(11-20)-oriented InGaAlSb3 surface in P3m1, film thickness 8.9 Å / PBE+D3 (remark: doubtful: it includes the strain energy of another functional's geometry) / surface energy: 0.59 J/m²
(001)-oriented B1 ZrC surface, film thickness 18.7 Å / rVV10 (remark: doubtful: it includes the strain energy of another functional's geometry) / surface energy: 1.78 J/m²; vs measured: ZrC (Fm-3m): mean surface energy 0.9 J/m²
(001)-oriented TiO2 surface in Pnma, film thickness 9.0 Å / PBEsol / surface energy: 0.79 J/m²; vs measured: TiO2 (rutile, P42/mnm): mean surface energy 2.2 J/m² (calorimetry)
(001)-oriented rock-salt HfC surface in Fm-3m, film thickness 18.4 Å / PBEsol / surface energy: 1.95 J/m²; vs measured: HfC (phase not stated): mean surface energy 1.825 J/m² (1773 K, multiphase equilibrium)
(110)-oriented TiSnS4 surface in Imma, film thickness 7.5 Å / PBEsol / surface energy: 0.36 J/m²
(100)-oriented HfSnO4 surface in Cmmm, film thickness 10.2 Å / PBEsol / surface energy: 1.12 J/m²
(10-10)-oriented Cd3Hg3S3TeSe2 surface in P31m, film thickness 6.4 Å / PET-MAD-S 1.6 (machine-learned potential) / surface energy: 0.27 J/m²
(100)-oriented YTaO4 surface in P21, film thickness 15.3 Å / PBEsol / surface energy: 1.22 J/m²
beta-brass (CuZn), (110) slab, film thickness 8.2 Å / PBE (remark: doubtful: it includes the strain energy of another functional's geometry) / surface energy: 1.43 J/m²
(10-10)-oriented h-MgO surface in P63/mmc, film thickness 9.1 Å / MACE-MPA-0 (machine-learned potential) / surface energy: 1.03 J/m²; vs measured: MgO (Fm-3m): surface energy 1.2 J/m² (single crystal, solid-vapour)
AuSn2 in Pbca, (100) surface, 3.5 Å film / r2SCAN / surface energy: 0.53 J/m²
In3As2Sb in I-4m2, (100) surface, 8.9 Å film / PET-OMAD-S (machine-learned potential) / surface energy: 0.47 J/m²
(10-10)-oriented epsilon-TaN surface in P-62m, film thickness 16.5 Å / PET-MAD-S 1.6 (machine-learned potential) / surface energy: 2.86 J/m²
Sc2InN3 in C2/m, (100) surface, 4.8 Å film / PBEsol / surface energy: 2.37 J/m²
(001)-oriented AgAl3 surface in P2/c, film thickness 12.1 Å / EAM (force field) / surface energy: 0.95 J/m²
(0001)-oriented alpha-quartz SiO2 surface, film thickness 9.2 Å / MACE-MPA-0+D3(BJ) (machine-learned potential) / surface energy: 2.40 J/m²; vs measured: SiO2 (quartz, P3121): mean surface energy 0.78 J/m² (powder)
TlPb in R-3m, (11-20) surface, 6.9 Å film / AM05 (remark: doubtful: it includes the strain energy of another functional's geometry) / surface energy: 0.36 J/m²
(100)-oriented Nb3V surface in Pmma, film thickness 9.6 Å / r2SCAN (remark: doubtful: it includes the strain energy of another functional's geometry) / surface energy: 2.37 J/m²
(100)-oriented HfTiO4 surface in I-4m2, film thickness 7.8 Å / PBEsol (remark: doubtful: it includes the strain energy of another functional's geometry) / surface energy: 0.77 J/m²
(11-20)-oriented InGaTe2 surface in R-3m, film thickness 8.5 Å / PBEsol / surface energy: 0.30 J/m²
CdHg4Se5 in I-4m2, (100) surface, 8.9 Å film / Stillinger-Weber (force field) / surface energy: 0.58 J/m²
(10-10)-oriented AuFeTe2 surface in P-3m1, film thickness 10.7 Å / PET-OMat-S (machine-learned potential) / surface energy: 0.27 J/m²
(110)-oriented Fe3Si surface in Fm-3m, film thickness 4.0 Å / PBE / surface energy: 2.17 J/m²
nickeline (NiAs), (11-20) slab, film thickness 5.5 Å / vdW-DF-cx (remark: doubtful: it includes the strain energy of another functional's geometry) / surface energy: 1.38 J/m²